compound & system & theory & remark & result \\
\hline
the gas-phase reaction TaF4(NEt2) → TaF4(NHEt) + C2H4 & - & transition-state theory on PBE0-D3(BJ) & not checked against measurements & log10 of the high-pressure rate constant in s⁻¹ (200 °C) -17.8; log10 of the high-pressure rate constant in s⁻¹ (300 °C) -12.2; log10 of the high-pressure rate constant in s⁻¹ (400 °C) -8.3 \\
cleavage of the RhS–S bond in gas-phase RhS$_2$ & - & r2SCAN-D4//ωB97X-D3(BJ) & not checked against measurements; a ground state's spin is unsure; a species has a lower, rearranged form & bond dissociation energy at 0 K 3.77 eV \\
AlMe2(OiPr) adsorbed on bare Ti(0001) & coverage 0.84 per nm², intact & r2SCAN+rVV10 & this method missed its lab check; the slab's magnetism is unchecked; the slab's magnetism is probably much exaggerated; counts from the monomer, though the vapour can be largely dimers; at best metastable, as a reacted form is lower in r2SCAN+rVV10 & adsorption energy (negative if bound) -2.77 eV \\
amorphous Al$_2$O$_3$ with 7.2 OH/nm² & reaction O-H* + AlMe2(OiPr) → O-AlMe(OiPr)* + CH4 (AlMe2(OiPr) = isopropoxodimethylaluminium), 10 Pa gas pressure, 1.11 nm² cell & transition-state theory on ωB97M-V//r2SCAN+rVV10 & r2SCAN+rVV10 missed its lab check on sticking probabilities; includes a surface proton's move; one patch of a glass that a learned potential made; the slab has a lower form; with estimated vibrations & log10 of the net rate per site in s⁻¹, ignoring competing reactions (150 °C) 1.8; log10 of the net rate per site in s⁻¹, ignoring competing reactions (250 °C) 3.9; log10 of the net rate per site in s⁻¹, ignoring competing reactions (350 °C) 4.3; log10 of the net rate per site in s⁻¹, ignoring competing reactions (450 °C) 4.3 \\
amorphous Si$_3$N$_4$ with surface densities of 4.3 NH$_2$ and 4.3 NH per nm² & reaction N-H* + HfCl4 → N-HfCl3* + HCl at a full inhibitor layer of acetylacetone (enol) (bound by Hacac + NH2* → C5H7O2* + NH3; 3.4 per nm²), surface cell area 1.16 nm² & rev-vdW-DF2//r2SCAN+rVV10 & not checked against measurements; its edge-sharing tetrahedra may be unusually reactive; one patch of a glass that a learned potential made; the slab has a lower form & reaction energy (from the separated reactants to the separated products) 1.26 eV \\
Ir(111)-(2×2) with 0.25 ML of O in fcc sites & Si atom (bonded to 3 N and H) of intact adsorbed SiH(NMe2)3, adsorbed at a surface density of 0.98 × 10¹⁴ per cm² & RPBE ΔSCF on r2SCAN+rVV10 geometries & its lab check passed, but had no case like this; at best metastable, as a reacted form is lower & core-level Si 2p3/2 binding energy (from the Fermi level, calibrated to one measured line) 100.94 eV \\
amorphous Si$_2$N$_2$O functionalized with NH$_2$ at 1.7/nm², OH at 3.4/nm² and NH at 3.4/nm² & (dimethylamino)trimethylsilane adsorbed, surface cell area 1.18 nm² & rev-vdW-DF2//r2SCAN+rVV10 & not checked against measurements; one patch of a glass that a learned potential made; the slab has a lower form & molecular adsorption energy (negative if bound) -0.72 eV \\
reaction Ti(N(CH3)2)4(g) + 2/3 Si3H8(g) → TiSi2(s) + 4 CH3NCH2(g) + 14/3 H2(g) & - & ωB97M-V with measured sublimation enthalpies and rev-vdW-DF2's formation energy of the solid & this method missed its lab check & reaction enthalpy at 298 K 3.14 eV \\
clean (110)-oriented GaSb surface & reaction Al (adatom) + Ga (top layer) → Al (top layer) + Ga (adatom) (an adatom's exchange into the top layer), 1.58 nm² supercell & HSE06-D3(BJ)//r2SCAN+rVV10 & not checked against measurements; its electronic state is in doubt & activation barrier 0.77 eV; reverse barrier (from an intermediate) 1.15 eV \\
amorphous In-Zn oxide (In:Zn = 2:1) & O atom (bonded to 1 In and 2 Zn; 1.71 Å from the defect) at interstitial H (charge -1; as a hydroxyl; nearest metals In at 2.6 Å, Zn at 2.7 Å, In at 2.7 Å, In at 2.7 Å and Zn at 2.8 Å) & r2SCAN & such values missed their lab check; a learned potential made the glass; it may ionize in a larger cell; metals trap two of the electrons, and in HSE06 such forms are almost never as stable as charge +1 & quadrupole coupling C_Q of ¹⁷O 3.68 MHz; field-gradient asymmetry η 0.74 \\
amorphous GaZnO_x (Ga/Zn = 1/5) & O atom (bonded to 4 Zn; 2.79 Å from the defect) at an O vacancy holding one H (charge -1; as H on metal; the missing O was bonded to 1 Ga and 3 Zn; nearest metals Zn at 1.4 Å, Zn at 1.9 Å, Zn at 2.0 Å, Ga at 2.3 Å and Zn at 3.3 Å) & r2SCAN & not checked against measurements; a learned potential made the glass; it may ionize in a larger cell; metals trap two of the electrons, and in HSE06 such forms are almost never as stable as charge +1; without the cell's charged background, about 0.2 eV higher per unit of positive charge; with the core hole its sign may differ & initial-state O 1s binding-energy shift (relative to its element's mean in the defect-free film) 0.28 eV; initial-state O 1s binding-energy shift (relative to the same atom without the defect) -0.04 eV \\
intermediate in the aqueous cleavage of the Ti-O bond of TiF3-OTi(OH)3 (a cluster model of TiO2) by HF with H3O⁺ & 3 further explicit waters, etchant at 1 mol/L, its parts already together, a path on which the metal first binds the new group; at this point: with the bond whole and a new group other than water on the metal & B3LYP-D4/C-PCM & - & Ti-O distance (bond to the leaving group) 1.942 Å \\